Q: What does r²SCAN give for WRh3 [P63/mmc]?
A: The absorption of a small sphere in water (400 to 700 nm) is 5.2 μm²/μm³ and the absorption of a small sphere in water (700 to 1350 nm) is 2.6 μm²/μm³.